Computed values

tellurium diiodide (TeI2) (I41/amd) | HSE06 | calculated E_g: 0.00 eV
Ba2MgIrO6 (Fm-3m) | HSE06 | calculated E_g: 1.66 eV
Bi2ZnFeTe5 (P-1) | r2SCAN+rVV10 (remark: without spin-orbit coupling) | calculated E_g: 0.49 eV
SrW5Si3 (I4/mmm) | r2SCAN | calculated E_g: 0.00 eV
La2YCuO5 (C2/m) | r2SCAN | calculated E_g: 2.03 eV
Li3NiPd12B2 (Cm) | r2SCAN | calculated E_g: 0.00 eV
LiAgAl2S4 (I-4) | r2SCANh | calculated E_g: 3.97 eV
Cs2LiCu3F12 (R-3m) | r2SCAN+U | calculated E_g: 1.44 eV
Sb2Si3S6 (P-1) | an optimally tuned hybrid with spin-orbit coupling | calculated E_g: 1.90 eV
SbC2N2F5 (Cmcm) | G0W0 with spin-orbit coupling | calculated E_g: 9.55 eV
bismuth niobate (BiNbO4) (Cmc21) | DD-r2SCANH with spin-orbit coupling | calculated E_g: 4.27 eV; vs experimental value: BiNbO4 (phase not stated): band gap = 3.5 eV
Hf2TiO5 (P-1) | r2SCAN+U | calculated E_g: 1.19 eV